Crystal & Space group & Case & Theory & Remark & Result & measured \\
\hline
WSSe & - & Cr-for-W substitution in a sheet, doped with 25% chromium & PBEsol & doubtful & ionization potential (IP) 5.13 eV & - \\
hexagonal TaGe$_2$ & P6$_2$22 & - & PBEsol & - & calculated band-gap energy 0.00 eV & band gap = 0 eV (C40, a metal, no gap) \\
L10 FePt & P4/mmm & (110) surface, film thickness 9.5 Å & PET-OMat-S (machine-learned potential) & - & surface energy per unit area 2.22 J/m² & - \\
monoclinic Al$_3$Ga$_3$As$_4$Sb$_2$ & Cm & - & PBE0 & - & calculated band-gap energy 1.86 eV & - \\
Mg5Cd & P-62m & - & PET-MAD-S 1.6 (machine-learned potential) & - & polycrystalline transverse sound velocity 2.641 km s⁻¹; Debye temperature derived from elastic moduli 313.4 K & - \\
In4PSb3 & P-4m2 & neutral Sb-on-In antisite (next to 2 P and 2 Sb), 32-atom cell & PBEsol & - & calculated energy separation between the highest filled and lowest empty states 0.000 eV & - \\
MnCoAlSi & F-43m & - & PBE & - & average band velocity magnitude at E$_F$ 3.163 10⁵ m/s; Voigt–Reuss–Hill shear modulus 118.0 GPa; Young's modulus E in the Hill approximation 298.4 GPa; elastic tensor component C$_{11}$ 351.1 GPa; elastic tensor component C$_{12}$ 141.7 GPa; elastic tensor component C$_{44}$ 127.7 GPa & - \\
B2 ScRu & Pm$\bar{3}$m & - & r2SCAN & doubtful & electronic density of states near the Fermi level (within about 0.4 eV) 0.780 states/eV per atom & - \\
α-quartz GeO2 & P3221 & (0001) surface, 9.5 Å film & PBEsol & - & ionization potential (IP) 8.24 eV & - \\
orthorhombic CrOCl & Pmmn & two-dimensional crystal, number of layers: 1 & r2SCAN & - & electron effective mass 1.16 m_0 & - \\
Mg3NiF8 & P2/m & O substituting for F (site 2 of 4), 6.25% O & WC & - & M$_{tot}$ per cell 5 μ_B; highest spin magnetic moment among all atomic sites 1.779 μ_B & - \\
Pb3SSeTe & P3m1 & Sb substituting for Te, 1/4 substitution & PBE & - & calculated width of the largest electronic gap close to E$_F$ 0.289 eV; calculated energy separation between the highest filled and lowest empty states 0.000 eV & - \\